## Ag₃PtCa₄ [P4/mmm, No. 123]
r²SCAN results
hyperbolic bandwidth: 0.00 eV
average imaginary part of the interband relative permittivity (800–2500 nm): 11

## La2AgAl7 [P-4m2]
r²SCAN results
hyperbolic bandwidth: 0.00 eV
average imaginary part of the interband relative permittivity (800–2500 nm): 47